First-principles data

Task: estimate the DFT (r2SCAN) result for Sr2LaPtO6 (space group No. 225).
Answer: modulus of the Pt atomic spin moment with SO coupling 0.08 μB and total spin magnetization with SOC 0.21 μB per formula unit

Task: estimate the DFT (r2SCAN) result for Na2Ba6Cr2Ru2O17 (space group P63/mmc).
Answer: Ba 5p electron count per atom (filled states) 5.9, centroid of the occupied Ba 5p PDOS (E_VBM = 0) -12.54 eV, Cr 3d electron count per atom (filled states) 3.9, centroid of the occupied Cr 3d PDOS (E_VBM = 0) -5.22 eV, Ru 4d electron count per atom (filled states) 5.5 and centroid of the occupied Ru 4d PDOS (E_VBM = 0) -5.07 eV

Q: What does r2SCAN+U give for NaCrHf2F11 (space group No. 2)?
A: The average partial charge on sodium by Bader partitioning is 0.92 e, the average partial charge on chromium by Bader partitioning is 1.65 e, the average partial charge on hafnium by Bader partitioning is 2.93 e and the average partial charge on fluorine by Bader partitioning is -0.77 e.

Task: estimate the DFT (r2SCAN) result for Sc2Ru5GeB2 (space group No. 127).
Answer: density of electronic states at ε_F 0.75 per eV per atom

Task: estimate the r2SCAN+rVV10 result for SrPdPtBi2 (space group No. 11).
Answer: electric field gradient (EFG) V_zz at strontium nuclei 1.58 ×10²¹ V/m², quadrupole asymmetry parameter for strontium 0.29, magnitude of e²qQ/h at the Sr site 11.6 MHz, highest-frequency Sr NQR line 1.92 MHz, electric field gradient (EFG) V_zz at palladium nuclei -2.64 ×10²¹ V/m² and quadrupole asymmetry parameter for palladium 0.60

Q: What does r2SCAN+rVV10 shifted to the HSE06 gap give for BaBiAuSe3 (space group No. 11)?
A: The RI at 589 nm (along b) is 3.45, the index of refraction at 589 nm almost perpendicular to the ab-plane is 3.51 and the index of refraction at 8° to the a-axis for a wavelength of 589 nm is 3.61.

Q: What does DFT (r2SCAN) give for La2AgZn3In4 (space group No. 115)?
A: The La 5d electron count per atom (filled states) is 2.3, the occupied La 5d band centre relative to E_F is -1.89 eV, the La 4f electron count per atom (filled states) is 0.1, the occupied La 4f band centre relative to E_F is -1.31 eV, the Ag 4d electron count per atom (filled states) is 9.7 and the occupied Ag 4d band centre relative to E_F is -5.06 eV.

Task: estimate the DFT (r2SCAN) result for Ba2AuSn2 (space group No. 12) (remark: metallic, and in good metals electrons carry most of the heat).
Answer: B/G ratio 1.94, longitudinal sound velocity 2.98 km s⁻¹, speed of sound (transverse waves) 1.65 km s⁻¹, mean sound velocity v_m 1.83 km s⁻¹, Debye temperature 167 K and minimum lattice thermal conductivity κ_min 0.33 W m-1 K-1

Task: estimate the r2SCAN+rVV10 result for Ca2IClF2 (space group No. 99).
Answer: ΔE_f -3.32 eV/atom

Q: What does r2SCAN+U give for ThV2O6 (space group No. 12)?
A: The vanadium site moment is 0.81 μB.

Q: What does r2SCAN+U give for Na6VF8 (space group No. 225)?
A: The volume is 13.0 Å³/atom.

Q: What does DFT (r2SCAN) give for V13Fe3 (space group Amm2)?
A: The ΔE_f is -0.05 eV/atom.

Task: estimate the DFT (r2SCAN) result for La2CuGa4Al3 (space group No. 115).
Answer: ρλ figure of merit along the worst transport axis 53.3 ×10⁻¹⁶ Ω m²

Task: estimate the hybrid DFT (HSE06) result for MnAt2 (space group P-3m1).
Answer: calculated bandgap energy 2.94 eV

Task: estimate the r2SCAN+rVV10 result for TlPbPS4 (space group No. 11).
Answer: P 3p electron count per atom (filled states) 2.8, S 3p electron count per atom (filled states) 4.5 and centroid of the occupied S 3p PDOS (E_VBM = 0) -2.19 eV

Q: What does DFT (r2SCAN) give for Ti4ZnAl11 (space group No. 99) (remark: metallic, and in good metals electrons carry most of the heat)?
A: The B/G ratio is 1.26, the longitudinal sound velocity is 7.99 km s⁻¹, the speed of sound (transverse waves) is 4.97 km s⁻¹, the mean sound velocity v_m is 5.47 km s⁻¹, the Debye temperature is 654 K and the minimum lattice thermal conductivity κ_min is 1.6 W m-1 K-1.